Compound, Space group, System, Functional, Result
MgNi₂Bi₄, Cmcm, "neutral missing Mg atom (v_Mg), under magnesium-rich conditions", r²SCAN+rVV10, formation energy 1.22 eV
MgHg₂CdS₄(001) slab, I4̄2m, "top layer a half layer of Hg, then 2 S", r²SCAN+rVV10, isotropic part of the surface stress tensor (positive for tension) 0.1 N/m
La6P3SeS2, C2/m, "(001) surface, ending in half a plane of P over La and S", r²SCAN+rVV10, isotropic part of the surface stress tensor (positive for tension) 0.4 N/m
La₃Nb₈O₂₄(001) slab, C2/m, "top layer a half layer of O, then 4 Nb", r2SCAN, average surface energy of the two slab faces 1.04 J m-2; mean surface stress (f_xx + f_yy)/2 (tension positive) 1.1 N/m